First-principles data

Q: What does r2SCAN give for NiB (P21/m, #11)?
A: The DOS within ~0.4 eV of E_F is 0.291 states/eV per atom and the Γ-point frequency of the computational cell's topmost phonon branch is 795.1 cm-1.